First-principles data

orthorhombic Si₄C (Imm2), As incorporated on the Si sublattice (AsSi) (site 2 of 5), on 1 of 40 sublattice sites | BEEF-vdW (remark: doubtful: it includes the strain energy of another functional's geometry) | substitution energy 1.44 eV
orthorhombic PbO₂ (plumbic oxide) (Pnma), Au incorporated on the Pb sublattice (AuPb), on 1 of 8 sublattice sites | LDA (remark: doubtful: it includes the strain energy of another functional's geometry) | substitution energy 3.78 eV
Fr2AgInCl6 (Fm-3m), Br substituting for Cl, 1 in 24 | r2SCAN | substitution energy 0.37 eV
rhombohedral Y₂Ir₃Rh (R3̄m), Ru incorporated on the Rh sublattice (RuRh), on 1 of 4 sublattice sites | LDA (remark: doubtful: it includes the strain energy of another functional's geometry) | substitution energy 0.69 eV
triclinic RaI₄ (P1̄), Br incorporated on the I sublattice (BrI) (site 2 of 4), on 1 of 24 sublattice sites | PBEsol | substitution energy -0.36 eV
rhombohedral AuGaS₂ (R3̄m), O incorporated on the S sublattice (OS), on 1 of 14 sublattice sites | r2SCAN | substitution energy -0.81 eV
ZnInGeN3 (P21), Al substituting for Ge, 1 in 6 | HSE06 (remark: doubtful: it includes the strain energy of another functional's geometry) | substitution energy -0.03 eV
triclinic Ba₂MgAl₂As₄ (P1̄), Na incorporated on the Mg sublattice (NaMg), on 1 of 4 sublattice sites | r2SCAN+D3(BJ)-ATM | substitution energy 0.68 eV
Li3CuCl4 (R3m), Br substituting for Cl (site 4 of 4), 1 in 16 | SevenNet-l3i5 (machine-learned potential) | substitution energy 0.46 eV
triclinic Cd₃Tl₂Sb₃ (P1̄), Al incorporated on the Cd sublattice (AlCd) (3-fold site), on 1 of 12 sublattice sites | PET-OMat-S (machine-learned potential) | substitution energy 0.21 eV
In2S3 (I41/amd), Se substituting for S (site 1 of 3), 1 in 24 | HSE06 (remark: doubtful: it includes the strain energy of another functional's geometry) | substitution energy 0.22 eV
orthorhombic Cs₂Cu₂ZrTe₄ (C222), Hf incorporated on the Zr sublattice (HfZr), on 1 of 4 sublattice sites | PBEsol | substitution energy 0.22 eV
trigonal NbGe₂ (niobium digermanide) (P3₂12), Zr incorporated on the Nb sublattice (ZrNb), on 1 of 9 sublattice sites | HSE06 (remark: doubtful: it includes the strain energy of another functional's geometry) | substitution energy -0.52 eV
orthorhombic LaLu₂TaO₇ (Cmcm), Ti incorporated on the Ta sublattice (TiTa), on 1 of 4 sublattice sites | HSE06 (remark: doubtful: it includes the strain energy of another functional's geometry) | substitution energy 2.96 eV
PtIn6 (P4/mmm), Fe substituting for Pt, 1 in 4 | PBEsol | substitution energy 1.85 eV
hexagonal perovskite Ba₅Ta₄O₁₅, Sn incorporated on the Ta sublattice (SnTa) (3-fold site), on 1 of 4 sublattice sites | r2SCAN+D3(BJ) | substitution energy 7.43 eV
Cu5In (P-62m), Sn substituting for In, 1 in 6 | r2SCAN | substitution energy 0.20 eV
monoclinic LaCO (C2/m), B incorporated on the C sublattice (BC), on 1 of 8 sublattice sites | PBEsol | substitution energy 2.38 eV
Sc2Ge (P4/nmm), Bi substituting for Ge, 1 in 8 | PBEsol | substitution energy 0.35 eV
monoclinic HfSn₃S₂Se₆ (Pm), As incorporated on the S sublattice (AsS) (next to 1 Hf and 2 Sn), on 1 of 4 sublattice sites | optPBE-vdW (remark: doubtful: it includes the strain energy of another functional's geometry) | substitution energy 1.83 eV
β-distrontium silicate (P2₁/c), Ag incorporated on the Si sublattice (AgSi), on 1 of 4 sublattice sites | r2SCAN+D3(BJ) (remark: doubtful: it includes the strain energy of another functional's geometry) | substitution energy 12.87 eV
Pt2Te3 (C2/m), Zn substituting for Pt (next to 6 Te), 1 in 12 | r2SCAN | substitution energy 1.05 eV
orthorhombic BaBi₂O₆ (Fddd), Mo incorporated on the Bi sublattice (MoBi), on 1 of 8 sublattice sites | HSE06 (remark: doubtful: it includes the strain energy of another functional's geometry) | substitution energy -4.16 eV
MgMnIn4S8 (R3m), Sb substituting for S (next to 3 In and 1 Mg), 1 in 16 | SevenNet-l3i5 (machine-learned potential) (remark: not the ground state) | substitution energy 2.16 eV